Task: estimate the BLYP result for HgMn (P4/mmm) (on the lattice of PtMn).
Answer: net magnetic moment μ 0.00 μ_B/atom